| Compound | Space group | System | Theory | Remark | Result |
|---|---|---|---|---|---|
| Sb4S3Se3 | P21/m | - | r2SCAN | doubtful: it includes the strain energy of another functional's geometry | formation energy from the elements -0.29 eV atom⁻¹ |
| full-Heusler TiCo₂Sn | - | neutral tin on the titanium site, 32-atom cell, μ_i = μ_i(pure element) | PBEsol | - | defect formation enthalpy ΔH_f 2.25 eV |